Calculated properties

compound & symmetry & functional & remark & result \\
\hline
BaWO4(001)/In4Se3(010) stack & - & r²SCAN+rVV10 with HSE06 band edges & - & valence band lineup (film measured from the substrate) -3.41 eV; conduction band lineup (film measured from the substrate) 2.18 eV \\
SrTl(110)/CdSiAs2(110) interface & - & r²SCAN+rVV10 & this method failed a lab check: work of separation & work of separation 1.30 J/m² \\
I4/mmm In(101) on R3m MoS2(0001) & - & r²SCAN+rVV10 & - & minimum distance across the interface d_min 3.02 Å; interfacial dipole energy -0.766 eV \\
Bi2Al4O9(010)/Ge(110) stack, fit 2 & - & r²SCAN+rVV10 with HSE06 band edges & - & valence band lineup (film measured from the substrate) -3.13 eV; conduction band lineup (film measured from the substrate) 0.0572 eV \\
Sr2PdO3(001)/La2TiO5(001) stack & - & r²SCAN+rVV10 with HSE06 band edges & - & valence band lineup (film measured from the substrate) 1.36 eV; conduction band lineup (film measured from the substrate) -1.70 eV \\
orthorhombic perovskite BaTiO3(100)/GaAs(100) interface, fit 2 & - & r²SCAN+rVV10 & - & work of separation 1.31 J/m²; minimum distance across the interface d_min 1.87 Å; interfacial dipole energy -0.128 eV \\
Y3HfN4 & Cmmm & r2SCAN & - & net spin moment 0.00 Bohr magnetons per atom \\
Fe(110)/CsCuO(110) interface & - & r²SCAN+rVV10 & - & minimum distance across the interface d_min 3.54 Å; interfacial dipole energy 3.13 eV \\
CoGa(110)/PbS(100) interface & - & r²SCAN+rVV10 & - & minimum distance across the interface d_min 2.29 Å; interfacial dipole energy 1.50 eV \\
Fd-3m HfMo2(110) on Fm-3m Cu(110), fit 3 & - & r²SCAN+rVV10 & - & work of separation 3.84 J/m²; minimum distance across the interface d_min 2.48 Å; ΔΦ (film relative to the substrate) -0.449 eV \\
Al(111)/CdAs2(110) interface & - & r²SCAN+rVV10 & this method failed a lab check: work of separation & work of separation 0.911 J/m² \\
TiAl(110)/VFeSb(100) interface & - & r²SCAN+rVV10 & - & minimum distance across the interface d_min 2.47 Å; interfacial dipole energy 0.408 eV \\
Zn0.1875Mg0.8125Se0.375Te0.625/Hg0.25Cd0.75S0.375Se0.4375Te0.1875 interface on a (001) GaSb substrate & - & HSE06+SOC & - & conduction band lineup (second layer measured from the first layer) -1.57 eV; valence band lineup (first layer measured from the second layer) -0.0722 eV; calculated band gap E_g of the first layer 2.57 eV; calculated band gap E_g of the second layer 0.925 eV \\
Ag(111)/ZrO2(100) (polar orthorhombic hafnia structure) stack & - & r²SCAN+rVV10 & - & interfacial distance 2.19 Å \\
OsAs2(001)/rhombohedral MoS2(0001) interface & - & r²SCAN+rVV10 & - & work of separation 0.867 J/m²; minimum distance across the interface d_min 2.44 Å; interfacial dipole energy -0.378 eV \\
Cmc21 Mg2PN3(100) on P212121 BaSiO3(001) & - & r²SCAN+rVV10 with HSE06 band edges & - & valence band lineup (film measured from the substrate) 2.37 eV; conduction band lineup (film measured from the substrate) 1.06 eV \\
bilayer Nb3SiTe6 & - & r²SCAN+rVV10 & - & layer-breathing force constant per unit area (K_z) 62.5 GPa/nm; shear stiffness K_s 17.7 GPa/nm; vdW gap between facing atomic planes 3.28 Å \\
Li(110)/HfIr3(100) interface, fit 4 & - & r²SCAN+rVV10 & - & work of separation 3.49 J/m²; minimum distance across the interface d_min 2.56 Å; ΔΦ (film relative to the substrate) -1.90 eV \\
InGaO3(0001)/Si(111) stack & - & r²SCAN+rVV10 with HSE06 band edges & - & valence band lineup (film measured from the substrate) -2.92 eV; conduction band lineup (film measured from the substrate) -0.742 eV \\
2D heterostructure WSeS/MoTe2 & - & HSE06 with r²SCAN's spin-orbit shift & - & calculated band gap E_g of the bottom layer 1.37 eV; calculated band gap E_g of the top layer 1.90 eV \\
Cm AlGa3N4(010) [wurtzite (11-20)] on I-4 Cu2ZnSnS4(100) & - & r²SCAN+rVV10 with HSE06 band edges & - & valence band lineup (film measured from the substrate) -1.74 eV; conduction band lineup (film measured from the substrate) 0.666 eV \\
1L SnSe supported on PtTe2 & - & r²SCAN+rVV10 with HSE06 band edges & this method failed a lab check: a barrier's change between two contacts, against spectra & n-type Schottky barrier 0.941 eV; p-type Schottky barrier 0.604 eV \\
SnO(001)/CuBr(110) interface & - & r²SCAN+rVV10 & - & work of separation 0.402 J/m²; minimum distance across the interface d_min 2.48 Å; interfacial dipole energy -1.04 eV \\
NbTe2(20-1)/CdTe(110) & - & r²SCAN+rVV10 with HSE06 band edges & this method failed a lab check: a barrier's change between two metals on one substrate & n-type Schottky barrier 0.641 eV; p-type Schottky barrier 0.650 eV \\